Mo2V2S7Se [P1]; rVV10; average DOS within approximately ±0.4 eV of the Fermi level 0.590 states/eV per atom